Ir(211) (stepped surface) with Mg on one top-plane Ir site; rev-vdW-DF2 (remark: this method missed its lab check on pure metals); Mg-for-Ir substitution energy vs. solid magnesium and iridium -2.04 eV; energy of the impurity at this site relative to the same kind of site 4.6 Å deep (negative means more stable here) -1.53 eV
Ni substituting for one Nb atom at a depth of 4.1 Å in Si-terminated NbSi$_2$(10$\bar{1}$2); rev-vdW-DF2 (remark: this method missed its lab check on pure metals); Ni-for-Nb replacement energy (reference states: ferromagnetic solid for Ni, elemental solid for Nb) 2.36 eV
O in place of one Si atom in the top plane of the Ni/Si-terminated NiSi(010) surface, axes b < a < c, O relaxes off the site; rev-vdW-DF2 (remark: this method missed its lab check on pure metals; a host atom moved far off its site); incorporation energy of O in place of Si (vs. gaseous H$_2$O less H$_2$ for O, crystalline Si for the removed atom) 0.86 eV; energy of the impurity at this site relative to the same kind of site 5.0 Å deep (negative means more stable here) -2.21 eV
substitutional Cl at the Al site 4.3 Å below the Al/Rh-terminated RhAl(110) surface; rev-vdW-DF2 (remark: this method missed its lab check on pure metals); Cl-for-Al substitutional energy with μ(Cl) = E(HCl, gas) − ½E(H$_2$, gas) and μ(Al) = E(solid Al) per atom 5.85 eV